DFT results

[HSE] TaGeSb in P4/nmm: bulk modulus K = 143 GPa
[PET-OMat-S (machine-learned potential)] MgGa2SiN4 in I-42m, under an applied pressure of 3 GPa: V/N = 11.1 Å³ per atom
[vdW-DF3-opt2] Ba9TeSe2 in C2/m: V/N = 52.1 Å³ per atom
[vdW-DF3-opt1] CaAgSI in R-3m: computed minimum direct band gap = 1.542 eV